compound & space group & method & energy separation to the next conduction band at the CBM [eV] & minimum VB1–VB2 splitting over states near the VBM [eV] & lowest hole effective mass in any crystal direction [m_0] & maximum eigenvalue of the hole effective-mass tensor [m_0] & magnitude of the exchange splitting of the valence band edge [eV] & energy separation between the highest and second-highest valence bands at the VBM k-point [eV] \\
\hline
NH4AlGeO4 & Pna21 & r2SCAN & 1.93 & 0.00 & 5.48 & 10.15 & 0.00 & 0.18 \\